First-principles data

## V16SiC4 (space group C2/m, No. 12), neutral vanadium monovacancy (site 3 of 6), 42-atom cell
HSE12 results
density of states within about 0.4 eV of the Fermi level: 0.411 states/eV per atom

## Y2InSn2 (space group P4/mbm, No. 127), neutral antisite Y on the In sublattice, 30-atom cell
GAM results
density of states within about 0.4 eV of the Fermi level: 0.619 states/eV per atom

## VFe5Pd2 (space group I4/mmm)
DFT (PBEsol) results
remark: doubtful
density of states within about 0.4 eV of the Fermi level: 0.891 states/eV per atom
spin polarisation near the Fermi level: -46.15 %
largest spin moment on one atom: 2.331 μB

## Pd5Ni (space group C2/m)
DFT (PBEsol) results
density of states within about 0.4 eV of the Fermi level: 1.546 states/eV per atom
spin polarisation near the Fermi level: -35.82 %
shear modulus (Hill average): 67.26 GPa
Young's modulus (Hill average): 181.8 GPa
largest spin moment on one atom: 0.972 μB
Poisson's ratio (Hill average): 0.351

## Fe2Si (space group P-3m1), Sb substituting for Si, 25% Sb
r2SCAN+rVV10 results
density of states within about 0.4 eV of the Fermi level: 0.630 states/eV per atom
spin polarisation near the Fermi level: -42.08 %
net spin moment of the cell: 16.9 μB
largest spin moment on one atom: 2.827 μB

## PdAgF6 (space group P-1, No. 2)
SOGGA results
remark: doubtful: the average over energy may be far from the value at the Fermi level itself, and can even change the other way
density of states within about 0.4 eV of the Fermi level: 0.571 states/eV per atom

## Ni4Cu3Zn (space group I4/mmm, No. 139), In-for-Zn substitution, 1 in 4
r2SCAN+SOC results
density of states within about 0.4 eV of the Fermi level: 1.092 states/eV per atom

## ScNi4Ga (space group F-43m, No. 216), Au-for-Ni substitution, 1 in 16
hybrid DFT (HSE06) results
density of states within about 0.4 eV of the Fermi level: 0.514 states/eV per atom

## PdCuAl2 (space group Fm-3m, No. 225), Au-for-Pd substitution, 1 in 8
HSE12 results
density of states within about 0.4 eV of the Fermi level: 0.160 states/eV per atom

## Ba3In2BiSb3 (space group Cm, No. 8)
DFT (PBEsol) results
density of states within about 0.4 eV of the Fermi level: 0.276 states/eV per atom
energy of mixing from Ba3In2Bi4 and Ba3In2Sb4 in the C2/m structure: 0.377 meV/atom

## 4Ha-TaSe2, Sb-for-Se substitution (site 3 of 4), 1 in 24
DFT (LDA) results
density of states within about 0.4 eV of the Fermi level: 0.695 states/eV per atom

## TiTa2W3 (space group P4/mmm), Mo substituting for Ta, 1 in 8
DFT (PBEsol) results
density of states within about 0.4 eV of the Fermi level: 0.966 states/eV per atom

## CaAl4 (space group I4/mmm, No. 139), Cd-for-Ca substitution, 1 in 9
hybrid DFT (HSE06) results
density of states within about 0.4 eV of the Fermi level: 0.278 states/eV per atom

## Ta4Se3S3 (space group Pm, No. 6)
DFT (r2SCAN) results
density of states within about 0.4 eV of the Fermi level: 0.397 states/eV per atom
shear modulus (Hill average): 50.49 GPa
Young's modulus (Hill average): 125.9 GPa
Poisson's ratio (Hill average): 0.247
longitudinal speed of sound in a polycrystal: 4.043 km/s
transverse speed of sound in a polycrystal: 2.345 km/s

## ZrZn3 (space group P63/mmc, No. 194)
r2SCAN+SOC results
density of states within about 0.4 eV of the Fermi level: 0.372 states/eV per atom

## Y4ZnC2Bi (space group P-6m2, No. 187), Zr-for-Y substitution (site 2 of 2), 1 in 16
DFT (PBEsol) results
density of states within about 0.4 eV of the Fermi level: 0.633 states/eV per atom

## Pt2B (space group Fddd, No. 70), neutral Pt monovacancy, 24-atom cell
DFT (r2SCAN) results
density of states within about 0.4 eV of the Fermi level: 0.268 states/eV per atom

## Gd4Sb3 (space group I-43d), Zr substituting for Gd, 1 in 16
DFT (r2SCAN) results
density of states within about 0.4 eV of the Fermi level: 0.522 states/eV per atom
spin polarisation near the Fermi level: 12.99 %
net spin moment of the cell: 117.6 μB
largest spin moment on one atom: 7.067 μB

## Au8CuSn2 (space group Immm, No. 71)
DFT (r2SCAN) results
density of states within about 0.4 eV of the Fermi level: 0.296 states/eV per atom

## Sn4Si12C4Ge11P (space group Cm, No. 8)
mBEEF results
density of states within about 0.4 eV of the Fermi level: 0.095 states/eV per atom

## LaRu2Sb2 (space group Cmme)
hybrid DFT (HSE06) results
density of states within about 0.4 eV of the Fermi level: 0.458 states/eV per atom

## SrIn6Ga2 (space group P4/mmm, No. 123)
r2SCAN+SOC results
density of states within about 0.4 eV of the Fermi level: 0.406 states/eV per atom

## TiPt2S5Se (space group P3m1, No. 156), P-for-Se substitution, 1 in 4
rVV10 results
density of states within about 0.4 eV of the Fermi level: 0.162 states/eV per atom

## Co5Ni3Si4 (space group Pm), As substituting for Si (site 4 of 4), 1 in 8
hybrid DFT (HSE06) results
density of states within about 0.4 eV of the Fermi level: 0.368 states/eV per atom

## FeCoP4 (space group P2/m)
HISS results
density of states within about 0.4 eV of the Fermi level: 0.070 states/eV per atom
spin polarisation near the Fermi level: 49.36 %
largest spin moment on one atom: 0.725 μB

## ScMn6Ge6 (space group P6/mmm, No. 191), As-for-Ge substitution (site 3 of 3), 1 in 18
DFT (PBEsol) results
density of states within about 0.4 eV of the Fermi level: 0.579 states/eV per atom
spin polarisation near the Fermi level: 9.80 %
net spin moment of the cell: 33.06 μB
largest spin moment on one atom: 1.985 μB

## TiIr4Zn2Ga (space group P4/mmm), neutral Ti vacancy, 32-atom cell
DFT (PBEsol) results
density of states within about 0.4 eV of the Fermi level: 0.392 states/eV per atom

## Hf2Ta3VC6 (space group P3m1, No. 156), neutral Ta monovacancy (site 2 of 3), 48-atom cell
hybrid DFT (HSE06) results
density of states within about 0.4 eV of the Fermi level: 0.198 states/eV per atom

## Ni3Al3Ga (space group R-3m, No. 166)
DFT (r2SCAN) results
density of states within about 0.4 eV of the Fermi level: 0.423 states/eV per atom

## Sr5Si2As (space group I4/mcm)
MS-PBEl results
density of states within about 0.4 eV of the Fermi level: 0.299 states/eV per atom

## Ta3NbNi4 (space group I4mm, No. 107)
DFT (r2SCAN) results
density of states within about 0.4 eV of the Fermi level: 0.536 states/eV per atom
shear modulus (Hill average): 83.92 GPa
Young's modulus (Hill average): 223.6 GPa
energy of mixing from TaNi and NbNi in the P4/nmm structure: 0.389 meV/atom
Poisson's ratio (Hill average): 0.332
longitudinal speed of sound in a polycrystal: 5.138 km/s

## TiAg3Zn12 (space group P4/mmm, No. 123)
WC results
density of states within about 0.4 eV of the Fermi level: 0.335 states/eV per atom